First-principles data

compound; symmetry; functional; formation enthalpy [eV per atom]
rhombohedral Cu3VTe3Se; R3m; r²SCAN+rVV10; -0.34